DFT results

Within SevenNet-l3i5 (machine-learned potential), a (11-20)-oriented Na2Li2SrP2 surface (R-3m) (8.8 Å thick) is found to have a surface energy of 0.56 J/m2.
Within PBEsol+DMFT, a neutral C vacancy (site 2 of 3) in CrHfCN (P3m1) (48-atom cell) is found to have a largest lasting moment of a d shell in the paramagnet of 2.698 μB and a largest instantaneous moment of a d shell of 3.081 μB.